According to r²SCAN+rVV10, a bilayer of WSSe (Se-W-S from the bottom) on WSSe (S-W-Se from the bottom) in AbA BcB stacking (at -2% biaxial strain, sites lettered from the bottom, anions in capitals) (remark: not checked against measurements) has a K-point valence band edge referenced to the upper vacuum level of -5.955 eV, a projected weight of the highest-energy valence band state on layer 1 from the bottom of 1 %, a projected weight of the highest-energy valence band state on layer 2 from the bottom of 99 %, a conduction band edge Ec at 0.53 of the Γ–K distance from the zone center, relative to the vacuum level on the upper side of -4.284 eV, a wavefunction weight on layer 1 from the bottom at the conduction band edge Ec of 55 % and a wavefunction weight on layer 2 from the bottom at the conduction band edge Ec of 45 %.
According to rev-vdW-DF2, single-layer HfSe2 stacked on polar single-layer Al2Se3 with the α-In2Se3 structure (1×1/1×1 stack, matching strain applied to the polar layer, its 6-fold side facing HfSe2 and its polarization P pointing away) (remark: not checked against measurements) has a valence band maximum with respect to the top-surface vacuum level of -5.682 eV and an E_CBM − E_vac (top side) of -5.217 eV.
At the LDA level, a bilayer of GaSe-type GaInS2 (S-In-Ga-S from the bottom) on GaSe-type GaInS2 (S-Ga-In-S from the bottom) in AbbA BaaB stacking (sites lettered from the bottom, anions in capitals) (remark: not checked against measurements) shows a valence band maximum with respect to the top-surface vacuum level of -5.995 eV and an E_CBM − E_vac (top side) of -4.426 eV.
According to HSE06 on r²SCAN+rVV10 geometries, the antiparallel AbC AccA stacking of a GaSe-prototype AlSe layer on a PtSe2 layer (atomic planes listed from the bottom, A/B/C for anions, layers strained to share one in-plane unit cell) (remark: not checked against measurements) has a valence band maximum with respect to the top-side vacuum level, at 0.24 of the Γ→K distance of -5.835 eV, a projected weight of the highest-energy valence band state on layer 1 from the bottom of 67 %, a projected weight of the highest-energy valence band state on layer 2 from the bottom of 33 %, a conduction-band minimum E_CBM at fractional position 0.44 along Γ→M, with the vacuum level above set to zero of -3.992 eV, a wavefunction weight on layer 1 from the bottom at the conduction band edge Ec of 97 % and a wavefunction weight on layer 2 from the bottom at the conduction band edge Ec of 3 %.
According to LDA, a bilayer of SnSSe (Se-Sn-S from the bottom) on ZrSe2 in AbC BaC stacking (sites lettered from the bottom, anions in capitals, strained to a common lattice) (remark: not checked against measurements; rough, as the gap is nearly or fully closed) has a valence band maximum with respect to the top-surface vacuum level of -5.994 eV and an E_CBM − E_vac (top side) of -5.859 eV.
At the GGA-PBEsol level, monolayer α-In2Se3-type AlInSe3 whose planes run Se, Al, Se, In, Se from the bottom (top-tetrahedral reversed form strained to the lattice of the bottom-tetrahedral polar form) (remark: not checked against measurements) shows a valence band maximum with respect to the top-surface vacuum level of -5.259 eV and an E_CBM − E_vac (top side) of -3.886 eV.
According to r²SCAN+rVV10, a bilayer of SnSSe (S-Sn-Se from the bottom) on SnSSe (Se-Sn-S from the bottom) in AcB CaB stacking (bottom-up stacking notation, uppercase anions) (remark: not checked against measurements) has a Γ-point valence band edge referenced to the upper vacuum level of -6.371 eV, a projected weight of the highest-energy valence band state on layer 1 from the bottom of 3 %, a projected weight of the highest-energy valence band state on layer 2 from the bottom of 97 %, a conduction band minimum at M relative to the top vacuum level of -5.175 eV, a wavefunction weight on layer 1 from the bottom at the conduction band edge Ec of 65 % and a wavefunction weight on layer 2 from the bottom at the conduction band edge Ec of 35 %.
According to rev-vdW-DF2 with spin-orbit coupling, bilayer ZnCl2 of CdI2 type with parallel layers in AbC/BcA stacking (bottom-up stacking notation, uppercase anions) (remark: not checked against measurements) has a Γ-point valence band edge referenced to the upper vacuum level of -7.919 eV, a projected weight of the highest-energy valence band state on layer 1 from the bottom of 50 %, a projected weight of the highest-energy valence band state on layer 2 from the bottom of 50 %, a conduction band minimum at Γ relative to the top vacuum level of -3.680 eV, a wavefunction weight on layer 1 from the bottom at the conduction band edge Ec of 50 % and a wavefunction weight on layer 2 from the bottom at the conduction band edge Ec of 50 %.
At the rev-vdW-DF2 level, a parallel bilayer of GaSe-type InTe in AbbA BccB stacking (bottom-up stacking notation, uppercase anions) (remark: not checked against measurements) shows a valence band maximum with respect to the top-surface vacuum level of -5.265 eV and an E_CBM − E_vac (top side) of -4.360 eV.
At the LDA level, a bilayer of WSiGeN4 (N-Ge-N-W-N-Si-N from the bottom) on WSi2N4 in AbBcBbA CbBaBbC stacking (atomic planes listed from the bottom, A/B/C for anions, layers strained to share one in-plane unit cell) (remark: not checked against measurements) shows a valence band maximum with respect to the top-surface vacuum level of -4.733 eV and an E_CBM − E_vac (top side) of -3.409 eV.
According to HSE06 on r²SCAN+rVV10 geometries, an NbOI2-type monolayer of TaOCl2 (relaxed from a polar start) (remark: not checked against measurements; it has no polar well) has a S-point valence band edge referenced to the upper vacuum level of -6.391 eV and a conduction band minimum at Y relative to the top vacuum level of -4.514 eV.
According to optB86b-vdW, a bilayer of H-WSTe (S-W-Te from the bottom) on H-WSTe (Te-W-S from the bottom) in AbA BcB stacking (bottom-up stacking notation, uppercase anions) (remark: not checked against measurements) has a valence band maximum with respect to the top-surface vacuum level of -3.810 eV and an E_CBM − E_vac (top side) of -3.346 eV.
According to optB86b-vdW, a bilayer of GaSe-type GaInS2 (S-Ga-In-S from the bottom) on SnSe2 in AbC AbbA stacking (atomic planes listed from the bottom, A/B/C for anions, layers strained to share one in-plane unit cell) (remark: not checked against measurements) has a valence band maximum with respect to the top-surface vacuum level of -6.240 eV and an E_CBM − E_vac (top side) of -5.584 eV.
At the LDA level, the antiparallel AbC AccA stacking of a GaSe-prototype InS layer on a SnSe2 layer (atomic planes listed from the bottom, A/B/C for anions, layers strained to share one in-plane unit cell) (remark: not checked against measurements) shows a valence band maximum with respect to the top-surface vacuum level of -6.146 eV and an E_CBM − E_vac (top side) of -5.432 eV.
According to GGA-PBEsol, an α-In2Se3-type monolayer of GaInTe3 (Te-Ga-Te-In-Te from the bottom) (the polar form is the one with its fourfold metal below, in the reversed form with its fourfold metal above, on the polar form's lattice) (remark: not checked against measurements) has a valence band maximum with respect to the top-surface vacuum level of -4.619 eV and an E_CBM − E_vac (top side) of -4.352 eV.
At the rev-vdW-DF2 with spin-orbit coupling level, a bilayer of GaSe-type GaInSe2 (Se-Ga-In-Se from the bottom) on GaSe-type GaInSe2 (Se-In-Ga-Se from the bottom) in AbbA BaaB stacking (bottom-up stacking notation, uppercase anions) (remark: not checked against measurements) shows an Ev relative to the top-surface vacuum level (maximum at k = 0.17 × ΓM from Γ) of -5.866 eV, a projected weight of the highest-energy valence band state on layer 1 from the bottom of 50 %, a projected weight of the highest-energy valence band state on layer 2 from the bottom of 50 %, a conduction band minimum at Γ relative to the top vacuum level of -4.902 eV, a wavefunction weight on layer 1 from the bottom at the conduction band edge Ec of 50 % and a wavefunction weight on layer 2 from the bottom at the conduction band edge Ec of 50 %.